First-principles data

Calculations on Al₆Cd₄Fe₄MnS₂₀ [C2, #5] with DFT (r2SCAN) yield a largest site-resolved magnetic moment of 4.18 μB, a magnetic polarization J of 0.07 T and a min(E_non-FM) − E_FM of -388 meV per magnetic atom.

With hybrid DFT (HSE06), we obtain for Zr₃N₄ (zirconium(IV) nitride) [Fd3̄m, #227] a calculated smallest direct band-gap energy E_g,dir of 1.78 eV. When Zr3N4 (cubic Th3P4 type, I-43d) is measured, the band gap is 1.6 eV (direct; spectroscopy combined with theory, soft X-ray spectroscopy).